Calculated properties

Compound; Space group; Method; Remark; Mixing enthalpy with respect to R3 Ga₃AlO₆ and R3 Sc₃AlO₆ [meV/atom]
Sc₂GaAlO₆; R3, no. 146; PBE+rVV10L; doubtful: it includes the strain energy of another functional's geometry; 9.306